Computed values

ordered Hf0.5Zr0.5O2 in Pc, Ta-for-Hf substitution paired with an Y-for-Zr substitution, polar orthorhombic phase, Hf and Zr in alternate (001) planes, charge -1, spin 1/2, about C1 symmetry, nucleus: O with 1 Hf at 2.09 Å, 2 Zr at 2.17 to 2.21 Å and 1 Ta at 2.27 Å, 2.27 Å from the atom with the most spin / HSE06 / principal component of A(¹⁷O) with the smallest absolute value 3.00 MHz / ¹⁷O A-tensor eigenvalue of intermediate magnitude 4.37 MHz / largest-magnitude principal value of the ¹⁷O hyperfine tensor -7.03 MHz / core-polarization contribution to the ¹⁷O isotropic hyperfine coupling constant 1.64 MHz
ZrSiO4 in I41/amd, Al on Si's site next to interstitial H, charge +1, spin 1/2, about C1 symmetry, nucleus: O with 1 Si at 1.64 Å and 2 Zr at 2.19 to 2.32 Å, 2.79 Å from the atom with the most spin / HSE06 / principal component of A(¹⁷O) with the smallest absolute value 0.04 MHz / ¹⁷O A-tensor eigenvalue of intermediate magnitude 0.17 MHz / largest-magnitude principal value of the ¹⁷O hyperfine tensor -12.5 MHz / core-polarization contribution to the ¹⁷O isotropic hyperfine coupling constant 3.25 MHz
hexagonal La2O3 in P-3m1, Ti on La's site, charge +2, spin 1/2, about Cs symmetry, nucleus: O with 5 La at 2.67 to 2.81 Å and 4 O at 2.96 to 2.97 Å, with the most spin / HSE06 / principal component of A(¹⁷O) with the smallest absolute value 85.6 MHz / ¹⁷O A-tensor eigenvalue of intermediate magnitude 86.3 MHz / largest-magnitude principal value of the ¹⁷O hyperfine tensor -292 MHz / core-polarization contribution to the ¹⁷O isotropic hyperfine coupling constant 109 MHz
cassiterite (SnO2), F-for-O substitution paired with a Ga-for-Sn substitution, charge +1, spin 1/2, about Cs symmetry, nucleus: O with 1 Ga at 1.97 Å and 2 Sn at 2.09 to 2.10 Å, 2.77 Å from the atom with the most spin, mean of 2 alike / HSE06 / principal component of A(¹⁷O) with the smallest absolute value 1.05 MHz / ¹⁷O A-tensor eigenvalue of intermediate magnitude 1.21 MHz / largest-magnitude principal value of the ¹⁷O hyperfine tensor -15.2 MHz / core-polarization contribution to the ¹⁷O isotropic hyperfine coupling constant 4.27 MHz
m-HfO2, W-for-Hf substitution paired with a vacancy on the Hf sublattice, charge -3, spin 1/2, about C1 symmetry, nucleus: O with 1 W at 1.85 Å and 1 Hf at 2.01 Å, 1.85 Å from the atom with the most spin / HSE06 / principal component of A(¹⁷O) with the smallest absolute value 11.9 MHz / ¹⁷O A-tensor eigenvalue of intermediate magnitude 16.1 MHz / largest-magnitude principal value of the ¹⁷O hyperfine tensor -25.3 MHz / core-polarization contribution to the ¹⁷O isotropic hyperfine coupling constant 7.51 MHz
monoclinic ZrO2 in P21/c, Ir-for-Zr substitution, charge 0, spin 1/2, about C1 symmetry, nucleus: O with 3 Zr at 2.08 to 2.15 Å, 2.77 Å from the atom with the most spin / HSE06 / principal component of A(¹⁷O) with the smallest absolute value -10.2 MHz / ¹⁷O A-tensor eigenvalue of intermediate magnitude -10.3 MHz / largest-magnitude principal value of the ¹⁷O hyperfine tensor -28.9 MHz / core-polarization contribution to the ¹⁷O isotropic hyperfine coupling constant 4.85 MHz
β-Ga2O3 in C2/m, Fe-for-Ga substitution paired with a Zr-for-Ga substitution, charge +1, spin 5/2, on the Ga site with 6 O at a mean 2.00 Å and the Ga site with 6 O at a mean 2.00 Å, about C1 symmetry, nucleus: O with 2 Ga at 1.84 to 1.95 Å and 1 Fe at 1.92 Å, 1.92 Å from the atom with the most spin / HSE06 / principal component of A(¹⁷O) with the smallest absolute value -9.60 MHz / ¹⁷O A-tensor eigenvalue of intermediate magnitude -13.1 MHz / largest-magnitude principal value of the ¹⁷O hyperfine tensor -19.3 MHz / core-polarization contribution to the ¹⁷O isotropic hyperfine coupling constant 4.20 MHz
α-Al2O3 in R-3c, Si on Al's site next to Zr on Al's site, charge +1, spin 1/2, about C1 symmetry, nucleus: O with 1 Si at 1.69 Å, 2 Al at 1.90 to 2.17 Å and 1 Zr at 2.09 Å, 2.09 Å from the atom with the most spin / HSE06 (remark: this charge is never the stable one) / principal component of A(¹⁷O) with the smallest absolute value -10.8 MHz / ¹⁷O A-tensor eigenvalue of intermediate magnitude -11.0 MHz / largest-magnitude principal value of the ¹⁷O hyperfine tensor -28.3 MHz / core-polarization contribution to the ¹⁷O isotropic hyperfine coupling constant 2.77 MHz
C-type Y2O3, F-for-O substitution paired with a N-for-O substitution, charge -1, spin 1/2, about C1 symmetry, nucleus: O with 4 Y at 2.21 to 2.30 Å, 4.56 Å from the atom with the most spin / HSE06 (remark: this charge is never the stable one) / principal component of A(¹⁷O) with the smallest absolute value -12.1 MHz / ¹⁷O A-tensor eigenvalue of intermediate magnitude -12.4 MHz / largest-magnitude principal value of the ¹⁷O hyperfine tensor -22.8 MHz / core-polarization contribution to the ¹⁷O isotropic hyperfine coupling constant 2.22 MHz